{"formula": "2H-WS2 (P63/mmc) with Br on 2.08% of the S sites (7.7×10²⁰ cm⁻³)", "case": "bulk layered crystal, periodic array of neutral dopants, at the undoped r2SCAN+rVV10 lattice, no spin-orbit coupling", "xc": "TASK on r²SCAN+rVV10 geometries", "remark": "not checked against measurements; its carriers are neither clearly free nor bound; the conduction band edge is ill-defined", "shift on doping of the fourth-lowest level into which the conduction band edge splits (majority spin) [eV]": 0.043, "spectral weight of the fourth-lowest level into which the conduction band edge splits (majority spin) [%]": 11}